First-principles data

rhombohedral tantalum sulfide TaS2 in #166 (+2% axial strain along [0001] at fixed cross-section) was studied in r²SCAN+D3(BJ), where its average DOS within approximately ±0.2 eV of the Fermi level equals 0.504 states/eV per atom, its energy difference ΔE with respect to the unstrained lattice equals 1.029 meV/atom and its uniaxial stress (+ tensile, − compressive) equals 0.907 GPa.

monoclinic P2 S1 Se2 in #12 (at a pressure of 0.5 GPa) was studied in r²SCAN+rVV10, where its volume equals 21.6 Å³ per atom.

Pd2Au3CoIn3 in P-62m (at 5 GPa) was studied in revTPSS, where its magnetic moment equals 0.18 μ_B/atom.

Within DFT (r2SCAN), B19 MoRh is found to have an average DOS within approximately ±0.2 eV of the Fermi level of 0.772 states/eV per atom and a Fermi velocity averaged over the Fermi surface of 5.235 10⁵ m/s.

Within AM05, Ba2LaTaO6 in R-3 (+1.5% uniaxial strain along [1-100], other dimensions held) is found to have a calculated smallest direct gap of 3.643 eV.

tetragonal BaPtCdGa2 intermetallic in #119 (uniaxially strained by -1.5% along [110]) was studied in DFT (PBEsol), where its volume equals 22.2 Å³ per atom.

Within DFT (r2SCAN), rhombohedral magnesium lanthanum oxide Mg3La2O6 in #160 is found to have an electron effective mass m* of 0.61 m₀.

Within HSE06@PBE, orthorhombic potassium sodium tantalum oxide KNaTa2O6 in #38 is found to have a calculated bandgap energy of 4.02 eV.

Within DFT (PBEsol), tetragonal Cd1 O2 Pb4 S12 Sr4 Zn1 in #81 is found to have an elastic stiffness constant C33 of 75.55 GPa, an elastic stiffness constant C44 of 15.22 GPa, a VRH Poisson's ratio of 0.313, a polycrystalline P-wave velocity of 3.632 km s⁻¹, a transverse elastic wave velocity in the polycrystal of 1.896 km s⁻¹ and a Debye temperature from elastic constants of 214.6 K.

orthorhombic Au2 Ge1 Hg1 S4 in #31 was studied in CAM-B3LYP, where its calculated bandgap energy equals 4.35 eV.

rhombohedral PtNi2Al4 intermetallic in #166 was studied in SevenNet-l3i5 (machine-learned potential), where its volume equals 15.2 Å³ per atom.

Within revTPSS, tetragonal Al2 Fe2 Ir2 Ti1 Zr1 in #115 (remark: doubtful: it includes the strain energy of another functional's geometry) is found to have a ΔE_f of -0.73 eV/atom.

Within hybrid DFT (HSE06), WMo3S2Te6 in Imm2 (+1.5% biaxial strain in the (010) plane) is found to have a calculated smallest direct gap of 0.712 eV.

Within DFT-LDA, FeCo2In in P4/mmm is found to have a magnetic moment of 1.22 μ_B/atom.

Within DFT (PBEsol), orthorhombic V2Al5Fe intermetallic in #65 is found to have a ΔE_f of -0.16 eV/atom.

rhombohedral Mo3Co2Cu3 intermetallic in #155 (in the Mo3Ir2Cu3 lattice) was studied in optB88-vdW, where its calculated bandgap energy equals 0.00 eV.